Computed values

[B3LYP-D4/C-PCM] the transition state in the aqueous cleavage of the Ge-Te bond of GeH2(OH)-TeGeH3 (a cluster model of GeTe) by OH⁻, 3 further explicit waters, etchant at 1 mol/L, direct path with no adduct; at this point: Ge-O forms and Ge-Te breaks: Ge-Te distance (bond to the leaving group) = 2.639 Å, magnitude of the imaginary frequency = 98 cm-1, Ge-O distance (forming bond) = 2.672 Å, angle between the forming bond and the bond to the leaving group = 178 degrees